With RPBE at r2SCAN's lattice, we obtain for the fluorine–sulfur complex (F_i–S_O) in low quartz (SiO2) (charge +1, C1 symmetry) a d(F–S) at the defect of 1.645 Å.